DFT results

Calculations on Eu3Nb2O9Zn in #164 with r2SCAN yield a site moments (Nb) of 0.06 μB. Calculations on CaCuIn6 in P4/mmm with r2SCAN yield a states at the Fermi level per eV per atom of its element (Ca 3d) of 0.23, a states at the Fermi level per eV per atom of its element (Cu 3d) of 0.058, a states at the Fermi level per eV per atom of its element (In 5s) of 0.081 and a states at the Fermi level per eV per atom of its element (In 5p) of 0.25. Calculations on BaNi2Zn3 in #63 with r2SCAN yield a resistivity times mean free path along worst axis of 21.2 ×10⁻¹⁶ Ω m². With r²SCAN + spin-orbit coupling, we obtain for C12H15Cl2O4P in #4 a valence spin splitting of 1 meV and a conduction spin splitting of 1 meV. With r2SCAN, we obtain for BaNd2CoS5 in I4/mcm an electrons per atom (filled shells, Ba 5p) of 6.0, a band centre from the valence band top (filled shells, Ba 5p) of -12.60 eV, an electrons per atom (filled shells, Nd 5d) of 1.9, an electrons per atom (filled shells, Co 3d) of 7.4, a band centre from the valence band top (filled shells, Co 3d) of -2.44 eV and an electrons per atom (filled shells, S 3p) of 4.9. Calculations on La2Pt3InSn4 in P-4m2 with r2SCAN yield a nearest neighbours (Pt–Sn) of 2.60 Å, a nearest neighbours (In–Sn) of 2.81 Å and a nearest neighbours (La–Sn) of 3.46 Å. With HSE06, we obtain for BiPaS4 in #10 a computed band gap of 2.42 eV. With r2SCAN, we obtain for B2Fe5Hf2V in #127 a resistivity times mean free path along worst axis of 30.1 ×10⁻¹⁶ Ω m² and a spin polarisation of current of -5 %.